| formula | case | functional | remark | E_ads − E_ads(clean surface), positive if weaker [eV] |
|---|---|---|---|---|
| SiH2I2* on Si-terminated C54-TiSi2(111) with 10.3 preadsorbed CH3* per nm² | 1.36 nm² cell | r2SCAN+rVV10//rev-vdW-DF2 | the same calculation in rev-vdW-DF2 missed its lab check on clean surfaces; the surface itself rearranges; the layer rearranges into a lower form than its reference; a pose with a barely broken bond is lower; an adsorbed state may be short-lived; it may split as it lands; the layer has a lower arrangement that the search missed; may include a further rebuilding of the surface; it binds differently on the clean surface | 0.04 |